Calculated properties

Calculations on Bi3PPd8 [Cm] with AM05 (remark: doubtful: it includes the strain energy of another functional's geometry) yield a mixing enthalpy with respect to Cmc21 Pd2P and Cmc21 Pd2Bi of -20.60 meV/atom.

Calculations on BiPPd4 [Cm] with PET-MAD-S 1.6 (machine-learned potential) (remark: doubtful: the cell and its end members may not have kept one structure) yield a mixing enthalpy with respect to Cmc21 Pd2P and Cmc21 Pd2Bi of 12.66 meV/atom.